First-principles data

Within r2SCAN, an O atom (bonded to 2 In and 1 Ga; 2.50 Å from the defect) at interstitial H (charge -1; as H on metal; nearest metals Ga at 1.7 Å, In at 2.0 Å, In at 2.4 Å, In at 3.2 Å and Ga at 3.4 Å) in low-density a-InGaZnO4 (ρ = 4.75 g/cm³) (remark: such values missed their lab check; a learned potential made the glass; usually not the lowest form at this charge) is found to have a C_Q(¹⁷O) of -3.96 MHz and an EFG asymmetry parameter η of 0.39.